DFT results

According to DFT-r2SCAN, PdCuGe [P-62m] has a density ρ of 9.66 g/cm3, an energy above the convex hull of competing phases of 84 meV per atom, a cohesion energy of 4.15 eV per atom and a N(EF) of 0.42 per eV per atom.
According to DFT-r2SCAN, Rb10O [P4/m] (treated as non-magnetic) has a density ρ of 1.71 g/cm3, a cohesion energy of 1.22 eV per atom and a N(EF) of 0.66 per eV per atom.
At the DFT-r2SCAN level, CeTaO4 [P21/c] shows a density ρ of 8.21 g/cm3, an energy above the convex hull of competing phases of 58 meV per atom and a cohesion energy of 7.31 eV per atom.
At the DFT-r2SCAN level, Mg5ZnGa2 [I4/mcm] shows a density ρ of 3.50 g/cm3, an energy above the convex hull of competing phases of 48 meV per atom, a cohesion energy of 2.07 eV per atom and a N(EF) of 0.35 per eV per atom.
According to DFT-r2SCAN, CaHf5TiTaCo7Sb7As [R3m] has a density ρ of 9.64 g/cm3, an energy above the convex hull of competing phases of 15 meV per atom and a cohesion energy of 5.05 eV per atom.
According to DFT-r2SCAN, Cs2TlCuTiTe4 [P212121] has a density ρ of 5.24 g/cm3, an energy above the convex hull of competing phases of -2 meV per atom and a cohesion energy of 3.23 eV per atom.
According to DFT-r2SCAN, Al4Sb3Te [I-42m] has a density ρ of 4.16 g/cm3, an energy above the convex hull of competing phases of 154 meV per atom, a cohesion energy of 3.20 eV per atom and a N(EF) of 0.49 per eV per atom.
According to DFT-r2SCAN, Nb2ON2F [Cmmm] has a density ρ of 5.80 g/cm3, an energy above the convex hull of competing phases of 16 meV per atom, a cohesion energy of 6.39 eV per atom and a N(EF) of 0.16 per eV per atom.
According to DFT-r2SCAN, Fe2GeS4 [Pnma] has a density ρ of 3.96 g/cm3, an energy above the convex hull of competing phases of 42 meV per atom and a cohesion energy of 4.03 eV per atom.
At the DFT-r2SCAN level, SrIrO3 [Cmcm] shows a density ρ of 8.86 g/cm3, an energy above the convex hull of competing phases of -13 meV per atom and a cohesion energy of 5.33 eV per atom.
At the vdW-DF-cx level, Ga2MoS2 [P63/mmc] shows a density ρ of 5.44 g/cm3, an energy above the convex hull of competing phases of 164 meV per atom and a N(EF) of 0.35 per eV per atom.
At the r2SCAN+rVV10 level, NH4K3Na3Tl3Be4InAlF22 [P1] shows a density ρ of 4.34 g/cm3, an energy above the convex hull of competing phases of 16 meV per atom and a cohesion energy of 4.44 eV per atom.